Simulation summary

- La2MnScSe6 (P21/c, no. 14): r²SCAN+rVV10 bulk modulus 66 GPa
- Br6NaRb2U (P21/c, no. 14): r²SCAN+U magnetisation 0.096 T